With HSE06, we obtain for an O vacancy occupied by a single H atom in amorphous In2O3, 150-atom cells (Fermi level at the conduction band minimum, against ½O2 and ½H2) (remark: a learned potential made the glass; not checked against measurements) a standard deviation of the defect formation energy across sites (q = +1) of 0.28 eV. Calculations on H_i in a-In-Ga-Mg-O (In:Ga:Mg = 1:1:1) (Fermi level at the conduction band minimum, against ½H2) with r²SCAN (remark: a learned potential made the glass; not checked against measurements; some of its traps are shallow in r2SCAN, and may ionise in a larger cell) yield a standard deviation of the defect formation energy across sites (q = -1) of 0.40 eV. Calculations on an O vacancy in amorphous Ga-Sn oxide (Ga:Sn = 1:1) (Fermi level at the conduction band minimum, against ½O2) with DD-PBE0 (remark: a learned potential made the glass; not checked against measurements; some of its traps are shallow in r2SCAN, and may ionise in a larger cell; at some sites another trap is over 1 eV lower) yield a standard deviation of the defect formation energy across sites (q = 0) of 0.57 eV. Calculations on oxygen vacancy (V_O) in amorphous indium germanium oxide with In:Ge = 5:1 (Fermi level at the conduction band minimum, against ½O2) with HSE06 (relaxed in HSE06) (remark: a learned potential made the glass; not checked against measurements; some of its traps are shallow in r2SCAN, and may ionise in a larger cell; at some sites another trap is over 1 eV lower) yield a standard deviation of the defect formation energy across sites (q = 0) of 0.38 eV. With r²SCAN, we obtain for O interstitial defect in amorphous InGaZnO4, cooling rate = 3 K/ps (Fermi level at the conduction band minimum, against ½O2) (remark: a learned potential made the glass; not checked against measurements, and a related check on crystals missed) a standard deviation of the defect formation energy across sites (q = -2) of 0.32 eV. Calculations on an O vacancy holding one H in amorphous In-Ta oxide (In:Ta = 5:1) (Fermi level at the conduction band minimum, against ½O2 and ½H2) with DD-PBE0 (remark: a learned potential made the glass; not checked against measurements; single trapped electrons weren't searched, and may be lower in hybrids) yield a standard deviation of the defect formation energy across sites (q = +1) of 0.52 eV. Calculations on oxygen vacancy (V_O) in amorphous indium yttrium oxide with In:Y = 5:1 (Fermi level at the conduction band minimum, against ½O2) with DD-PBE0 (remark: a learned potential made the glass; not checked against measurements) yield a standard deviation of the defect formation energy across sites (q = +2) of 0.53 eV.